DFT results

[r2SCAN meta-GGA] Be-substituted GaAlAs2 (P-4m2, 6.25% of Al atoms replaced, dopant density 6.8×10²⁰ cm⁻³), ordered alloy phase, periodic dopants in the neutral charge state, lattice vectors of the r2SCAN-relaxed undoped host (remark: the same calculation in HSE06 missed its lab check): Δm*_opt/m*_opt due to SOC (undoped host, rigid bands, same p) = 23 %
[r2SCAN meta-GGA] ZnTe (space group F-43m) doped with 2.8×10²⁰ cm⁻³ Li occupying 1.56% of the Zn sublattice, periodic doping with neutral atoms, cell held at the pristine r2SCAN+rVV10 size and shape (remark: the same calculation in HSE06 missed its lab check): Δm*_opt/m*_opt due to SOC (undoped host, rigid bands, same p) = 6 %
[r2SCAN on r2SCAN+rVV10 geometries] MoSe2 (2H polytype, P63/mmc) containing 5.0×10²⁰ Cl atoms per cm³ on 1.56% of its Se lattice sites, layered bulk, q = 0 dopants in a periodic supercell, cell fixed at the host r2SCAN+rVV10 lattice, dopant site 3m (remark: the same calculation in HSE06 missed its lab check; another form is close in energy, and other methods may prefer it): SOC-induced change in the optical effective mass (undoped host, rigid-band approximation, same electron concentration) = -1 %
[r2SCAN meta-GGA] InSb (space group F-43m) doped with 9.0×10²⁰ cm⁻³ Sn occupying 6.25% of the In sublattice, periodic doping with neutral atoms, cell held at the pristine r2SCAN+rVV10 size and shape (remark: the same calculation in HSE06 missed its lab check): SOC-induced change in the optical effective mass (undoped host, rigid-band approximation, same electron concentration) = 1 %
[r2SCAN meta-GGA] CdTe (F-43m) with As on 6.25% of the Te sites (9.0×10²⁰ cm⁻³), periodic array of neutral dopants, at the undoped r2SCAN+rVV10 lattice (remark: the same calculation in HSE06 missed its lab check): Δm*_opt/m*_opt due to SOC (undoped host, rigid bands, same p) = 15 %
[r2SCAN meta-GGA] AlSb:Ge (F-43m, [Ge] = 1.1×10²¹ cm⁻³, 6.25% of the Sb sublattice), periodic doping with neutral atoms, cell held at the pristine r2SCAN+rVV10 size and shape (remark: the same calculation in HSE06 missed its lab check): Δm*_opt/m*_opt due to SOC (undoped host, rigid bands, same p) = 28 %